| compound | symmetry | theory | remark | ΔHf [eV atom⁻¹] |
|---|---|---|---|---|
| potassium lutetium niobium oxide (KLu2NbO6) | R3 | r²SCAN+D3(BJ) | doubtful: it includes the strain energy of another functional's geometry | -3.27 |